| Compound | Space group | System | Theory | Remark | Result |
|---|---|---|---|---|---|
| Sr2CuGaO3S | P4/nmm | +1.8% shear strain between [001] and [110] | HSE06 | - | average nearest-neighbor distance 2.183 Å; d_min(O–first shell) 1.874 Å; d_max from O to its first coordination shell 1.971 Å |
| cesium yttrium thallium telluride (CsY2TlTe4) | P-6m2 | +2.4% equibiaxial strain in (0001), other strain components zero | HSE06 | - | average nearest-neighbor distance 3.279 Å; d_min(Tl–first shell) 3.570 Å; d_max from Tl to its first coordination shell 3.570 Å |
| Hf2AlO5 | Cmcm | on the lattice of Ti2AlO5 | r²SCAN | - | average nearest-neighbor distance 1.858 Å; ⟨d⟩ from the Hf site to its 6 NNs 2.056 Å |
| Pb3CdSSe3 | P4mm | -1% biaxial strain in the (001) plane | r²SCAN | doubtful: the k-mesh, or the interpolation on it, may be too coarse | average nearest-neighbor distance 2.891 Å; d_min(Cd–first shell) 2.740 Å |
| Sn6Se5S | P-62m | lattice fixed to that of Pb6Se5S | r²SCAN | - | average nearest-neighbor distance 3.061 Å; ⟨d⟩ from the Sn site to its 6 NNs 3.091 Å |
| PtAgF4 | C2/m | - | PBEsol | doubtful | average nearest-neighbor distance 2.007 Å; unit cell dimension a 7.162 Å; b 6.652 Å; lattice parameter c 3.846 Å; lattice parameter β (conventional cell) 97.99 °; ⟨d⟩ from the Pt site to its 6 NNs 2.184 Å |
| Sn5SSe8Te | P3m1 | lattice fixed to that of Pt5SSe8Te | r2SCAN+D3(BJ) | - | average nearest-neighbor distance 2.643 Å; ⟨d⟩ from the Sn site to its 6 NNs 2.651 Å |
| nickel cobalt germanide (NiCo4Ge2) | R-3m | +1.5% equibiaxial strain in (0001), other strain components zero | PBEsol | - | average nearest-neighbor distance 2.354 Å; d_min(Co–first shell) 2.325 Å; d_max from Co to its first coordination shell 2.769 Å |
| intermetallic MnFe3Co3Pt | P4mm | -3% equibiaxial strain in (001), other strain components zero | PBEsol | not the ground state | average nearest-neighbor distance 2.417 Å; d_min(Mn–first shell) 2.453 Å; d_max from Mn to its first coordination shell 2.674 Å |
| intermetallic CaPdPb4 | Cmcm | lattice fixed to that of CaPdIn4 | r²SCAN | - | average nearest-neighbor distance 2.851 Å; average distance from the Pb site to its first coordination shell 3.140 Å |
| B6PBi3Sb2 | P3m1 | +2.4% uniaxial deformation along [1-100], cell otherwise fixed | r²SCAN | - | average nearest-neighbor distance 2.240 Å; d_min(Sb–first shell) 2.287 Å; d_max from Sb to its first coordination shell 2.317 Å |
| zirconium copper silver germanide (Zr2Cu3AgGe4) | C222 | lattice fixed to that of Zr2Cu3AgSi4 | r²SCAN | - | average nearest-neighbor distance 2.452 Å; ⟨d⟩ from the Ge site to its 5 NNs 2.371 Å |